DFT results

compound  functional  ΔH_mix from the Fd-3m end members Ge and Si [meV per atom]
zinc-blende SiGe  PBE  24.55